First-principles data

Crystal & Symmetry & Functional & Worst-axis ρ0λ [×10⁻¹⁶ Ω m²] \\
\hline
monoclinic RhPtBi2 & Pm & DFT (r2SCAN) & 15.6 \\